Simulation summary

| formula | space group | case | method | remark | result | expt. |
|---|---|---|---|---|---|---|
| chalcopyrite LiGaTe$_2$ | - | - | PET-MAD-S 1.6 (machine-learned potential) | - | formation enthalpy -0.76 eV/atom | - |
| Nb$_2$CN(0 1 0) surface | C2/m | 7.9 Å film | PBE | - | WF 3.65 eV | - |
| β-SrSi2 | I41/amd | - | r2SCAN | - | lattice parameter a 4.451 angstrom; unit cell dimension c 13.80 angstrom | a = 4.438, c = 13.83 Å (α-ThSi2 type) |
| NiIrSi$_2$ | Pmn2$_1$ | - | vdW-DF-cx | doubtful: it includes the strain energy of another functional's geometry | formation enthalpy -0.64 eV/atom | - |
| InAl3As4 | I4/mmm | Cd substituting for Al (site 2 of 2), 1 in 12 | PBE+D3(BJ) | doubtful: it includes the strain energy of another functional's geometry | substitution energy 0.75 eV | - |
| GeSi$_2$ | P3m1 | - | HSE06 | - | calculated lowest direct bandgap 1.915 eV | - |
| ordered Ga$_{0.8}$Al$_{0.2}$As | Cm | V$_{\mathrm{As}}$ (q = 0) defect (site 3 of 5), 30-atom cell, from the pure elements | PBE | doubtful | E$_{form}$ 3.42 eV | - |
| rock-salt PbTe | - | - | PBEsol | - | longitudinal wave speed c$_L$ in a polycrystal 3.130 km s⁻¹; transverse sound velocity v$_t$ of the polycrystalline aggregate 1.798 km s⁻¹; Debye temperature from elastic wave velocities 183.7 K | longitudinal speed of sound = 2900 m/s (NaCl type), transverse speed of sound = 1600 m/s (NaCl type), Debye temperature = 130 K (rock salt, 300 K) |
| half-Heusler ZrCoBi(1 1 0) surface | - | 8.8 Å film | PBE | - | VBM depth below vacuum 4.01 eV | - |
| BiSb$_3$S$_2$Te$_4$(0 1 0) surface | Cm | 8.3 Å film | r2SCAN+D3(BJ) | - | calculated E$_{gap}$ 1.10 eV | - |
| hexagonal close-packed Zr | - | - | rSCAN | - | average DOS within approximately ±0.4 eV of the Fermi level 0.969 states/eV per atom | - |
| Sc3InN4 | C2/m | Si substituting for In, 1 in 4 | LDA | - | calculated largest E$_g$ near the Fermi energy 0.678 eV; calculated E$_{LUMO}$ − E$_{HOMO}$ 0.000 eV | - |
| CuPt-type In$_{0.5}$Ga$_{0.5}$As | - | Ga$_{\mathrm{As}}$ (q = 0) defect (next to 1 Ga and 3 In), 28-atom cell, from the pure elements | PBE | doubtful: it includes the strain energy of another functional's geometry | E$_{form}$ 1.84 eV | - |
| Cs$_2$AgTiF$_6$ | Fm$\bar{3}$m | - | SevenNet-l3i5 (machine-learned potential) | - | formation enthalpy -2.77 eV/atom | - |
| zinc-blende InP | F-43m | (110) surface, 8.4 Å film | r2SCAN | doubtful: it includes the strain energy of another functional's geometry | E$_{surf}$ 0.71 J m⁻² | surface energy = 0.86 J/m² (single crystal, (110) face, indentation bend fracture) |
| Ba$_2$HfZrSO$_5$ | Imma | - | LDA | doubtful | hole eff. mass (directional harmonic avg.) 0.920 m0 | - |